Q: What does HSE06 give for an O vacancy–N complex near the amorphous Al2O3/bixbyite In2O3(001) interface (0.0 Å past interface 1 into the bixbyite In2O3) (remark: one site in one model)?
A: The total spin magnetization in charge state +1 is 0.00 μB, the shortest bond length of the N atom, to O, charge state +1 is 1.488 Å and the q_IAO(N), charge state +1 is -0.61 e.